We ran r2SCAN meta-GGA on monoclinic Sc2BaSi3O10 (P21/m, monoclinic) and found that its relative change in cell parameter a (%) for a relative volume change of 1% is 0.31, its percent change in lattice parameter b per 1% change in volume is 0.41 and its per cent change in c-axis length for a unit-cell volume change of 1 per cent is 0.23.
We ran r2SCAN meta-GGA on tetragonal RhLi2F6 (P42/mnm, tetragonal) (remark: In frozen waves, with the same functional and other k-points, the mode nearest to the one at 516i cm⁻¹ lies at 483i, so that frequency is doubtful; In frozen waves, with the same functional and other k-points, the mode nearest to the one at 470 cm⁻¹ lies at 429, so that frequency is doubtful) and found that its relative change in cell parameter a (%) for a relative volume change of 1% is 0.34 and its per cent change in c-axis length for a unit-cell volume change of 1 per cent is 0.32.
We ran r2SCAN meta-GGA on rutile TaO2 (P42/mnm) and found that its relative change in cell parameter a (%) for a relative volume change of 1% is 0.30 and its per cent change in c-axis length for a unit-cell volume change of 1 per cent is 0.39.
When GdPdP (P63/mmc) is calculated with r2SCAN meta-GGA, the relative change in cell parameter a (%) for a relative volume change of 1% is 0.22 and the per cent change in c-axis length for a unit-cell volume change of 1 per cent is 0.55.